DFT results

When AuIn2 [R3m] (-1.5% uniaxial strain along [0001]) is calculated with DFT (PBE), the average lateral strain is 0.939 %.

We ran r2SCAN+D3(BJ) on magnesium silicon arsenide (MgSiAs2) [P3m1] and found that its volume per atom is 23.7 Å3/atom.

When GaAl3PSb2As [Pm] is calculated with r2SCAN meta-GGA, the formation energy is -0.40 eV/atom.

We ran DFT (PBE) on In3Ga2P5 [I-4m2] and found that its computed VBM–CBM gap is 0.71 eV.